formula, symmetry, system, method, remark, result
Zr6PdZn, Pm-3, -, DFT-r2SCAN, -, compression modulus 108 GPa
CuPt(CN)4, Cmcm, -, r2SCAN+rVV10, -, volume 16.4 Å³ per atom
CuBe2GaS4, I-42m, -, DD-r2SCANH with spin-orbit coupling, -, "bandgap difference (lowest direct − fundamental, DD-r2SCANH) 0.23 eV"
Li2BaTe2, P-3m1, -, DFT-r2SCAN, -, elastic shear modulus 18 GPa; Young's modulus (Y) 44 GPa
ZnZrF6, R-3, -, DFT-HSE06, -, computed smallest valence-to-conduction band separation at the same k-point 8.69 eV
Cu3Mn3Te8, R-3m, -, DFT-r2SCAN, -, formation enthalpy -0.28 eV atom⁻¹
(10-10)-oriented Hf3TaAl2C2 surface, P3m1, -, DFT-r2SCAN, -, γ_surf 2.02 J/m²
Cu2HgGeSe3S, Cm, -, DFT-HSE06, -, computed smallest valence-to-conduction band separation at the same k-point 0.62 eV; computed electronic band gap Eg with SOC included 0.58 eV
P4O7S, P-1, -, DD-r2SCANH, -, computed energy gap 6.87 eV
(211)-oriented tetragonal perovskite BaTiO3 surface, -, -, DFT-r2SCAN, -, γ_surf 1.02 J/m²
Zr3Mn4Ge4, Immm, -, DFT-r2SCAN, -, mass per unit volume 7.10 g/cm^3; energy above the lowest-energy combination of other phases 42 meV atom⁻¹; cohesive energy Ec 4.71 eV atom⁻¹; electronic density of states at the Fermi level N(EF) 0.46 per eV per atom
TbSb3S6, P2_1/m, -, r2SCAN+rVV10, -, volume 24.4 Å³ per atom
ErAgTe2, P-42_1m, "neutral tellurium vacancy, Te-rich", r2SCAN+rVV10, -, E_f 2.99 eV
La9In4, I4/m, -, DFT-r2SCAN, the magnetic order is undecided, magnetic moment 0.06 μB per atom
YGa3N4, Cm, -, DD-RSH-CAM with spin-orbit coupling, -, computed energy gap 2.81 eV
(211)-oriented LiPdPt6 surface, Fm-3m, -, DFT-r2SCAN, -, γ_surf 1.90 J/m²